First-principles data

fluorinated monoclinic HfO2(-111), with 18.3 F per nm², F atom (bonded to C; one of 6 alike) of intact adsorbed hexafluoroacetylacetone (enol), coverage 0.76 per nm² by r2SCAN ΔSCF on r2SCAN+rVV10 geometries (remark: not checked against measurements; the surface is metastable, as it has a lower form; a bond of the surface opens) → ΔEB(F 1s) vs. F bonded to C in gas-phase Hhfac, mean of 6 alike atoms -0.10 eV, initial-state part of the F 1s shift (relative to F bonded to C in gaseous Hhfac, a mean over 6 such atoms) 0.70 eV, final-state (screening) part of the F 1s shift (relative to F bonded to C in gaseous Hhfac, a mean over 6 such atoms) -0.80 eV